[r2SCAN] volume diffusion of antimony in rhodium (remark: this method missed its lab check): migration energy of the substitutional antimony–rhodium vacancy complex = 1.96 eV